Computed values

rhombohedral IGZO (ZnInGaO₄) in R3m, No. 160, Pt atom occupying a Zn lattice site | DD-RSH-CAM (remark: spin-orbit coupling matters here, and is left out; less sure for a partly filled d or f shell; the host's gap may be too wide) | transition level below conduction band (+3/+2) 3.41 eV | transition level above valence band (+2/+1) 2.16 eV | transition level below conduction band (+2/+1) 2.31 eV | transition level above valence band (+1/0) 3.14 eV | transition level below conduction band (+1/0) 1.33 eV